Simulation summary

tetragonal ordered Rb0.5K0.5H (P4/mmm, tetragonal) | DFT (PBE) | atomic volume: 25.5 Å3/atom